When NaAlSeS in I212121 is calculated with r2SCAN with spin–orbit coupling, the valence-band spin splitting is 68 meV and the spin splitting ΔCB is 0.00 meV.